At the r2SCAN+U level, triclinic Fe$_2$ScNbO$_6$ (#1) shows a ρ$_{calc}$ of 5.03 g cm⁻³ and an energy above the convex hull of competing phases of 25 meV per atom. According to HSE, tetragonal Rb$_2$AgAuI$_6$ (#139) has a calculated band-gap energy of 0.77 eV.